Calculated properties

r2SCAN gives interstitial O paired with Zr substituting for Cu in Cu (copper) (Fm-3m) (108-site supercell, pair separation 1.97 Å, 4 common host neighbors, O coordinated by 5 Cu) a minimum O-Cu distance of 1.95 angstrom.

scalar-relativistic ωB97M-V gives an isolated neutral Ar–Ti atom pair (lowest-lying state found, measured from the free-atom dissociation limit) (remark: not checked against measurements) a pair interaction energy at an interatomic distance of 1.8 Å of 4.398 eV, a pair interaction energy at an interatomic distance of 2 Å of 2.121 eV, a pair interaction energy at an interatomic distance of 2.2 Å of 1.118 eV, a pair interaction energy at an interatomic distance of 2.4 Å of 0.676 eV, a pair interaction energy at an interatomic distance of 2.6 Å of 0.456 eV and a pair interaction energy at an interatomic distance of 2.8 Å of 0.315 eV.

r²SCAN+rVV10//PBE0-D3(BJ) gives the gas-phase reaction Al(N(CH3)2)3 → Al(N(CH3)2)2 + N(CH3)2 (remark: not checked against measurements) a molar enthalpy of reaction at 298 K of 355.5 kJ mol⁻¹.

PBE0-D3(BJ)//ωB97X-D3(BJ) gives the reaction HCOF(g) + e⁻ → HCO⁺(g) + F⁻(g) + e⁻ (remark: not checked against measurements) a thermodynamic threshold energy at 0 K of 10.29 eV.

PBEsol gives an anatase TiO2 supercell of 16 formula units containing 1 substitutional Mg (Ti site) and 1 interstitial Mg (most stable arrangement identified, unstressed, Pmm2 (No. 25), ideal anatase frame with a ≤ b) (remark: the same calculation in r2SCAN+rVV10 missed its lab check; the cell is polar, so this may be a frozen ferroelectric's response) a soft-mode frequency ωs in the a direction of 44 cm⁻¹, a b-axis soft-mode frequency of 165 cm⁻¹, a wavenumber of the soft transverse optical phonon polarised along c of 332 cm⁻¹, a fraction of the a-axis ionic permittivity due to the soft mode of 0.54, a fractional soft-mode contribution to ε_ion along b of 0.21 and a soft-mode share of the c-axis lattice permittivity of 0.64.

HSE06 on r²SCAN geometries predicts that a Ga atom (with a share of the trapped electrons; neighbours O at 1.84, 1.87 and 1.93 Å; nearest metal Ga at 2.37 Å; 5.21 Å from the defect) at an O vacancy holding one H (charge -1; as H on metal; the missing O was bonded to 1 Ga and 3 Zn; nearest metals Ga at 1.8 Å, Zn at 1.9 Å, Zn at 2.2 Å, Zn at 2.6 Å and Zn at 3.3 Å) in amorphous In-Ga-Zn oxide (In:Ga:Zn = 1:3:6) (remark: such values missed their lab check; a learned potential made the glass; metals trap two of the electrons, and in HSE06 such forms are almost never as stable as charge +1; the sign means little, as η is near 1) has a nuclear quadrupole coupling constant C_Q of ⁷¹Ga of 18.1 MHz and an asymmetry parameter η of the electric field gradient tensor of 0.95.

HSE06 ΔSCF on r²SCAN+rVV10 geometries gives an F atom (bonded to Al of the surface) of intact adsorbed NF3 on amorphous Al2O3 with a surface fluorine density of 7.2 nm⁻² (surface concentration Γ = 0.90 nm⁻²) (remark: its lab check passed, but had no case like this; one small patch, and a learned potential made the glass; the surface is metastable, as it has a lower form; partly dissociated, with a bond stretched by over 18%; at best metastable, as a reacted form is lower; less sure, as electrons probably drifted into a level that the hole pulls down) a F 1s binding energy (referenced to the vacuum level of the adsorbate-free surface, calibrated to one measured line) of 692.84 eV.

PBEsol gives tetragonal (P42/nmc) ZrO2 with Sr on 6.25% of the cation sites and compensating vacancies on 3.12% of the O sites (clamped to the polar phase's (001) plane at -2% biaxial strain, in its own lowest orientation, one quasi-random Zr30Sr2O62 cell) (remark: not checked against measurements) a smallest pseudocubic lattice constant of 4.955 angstrom, a length of the middle pseudocubic axis of 5.153 angstrom and a pseudocubic long-axis length of 5.173 angstrom.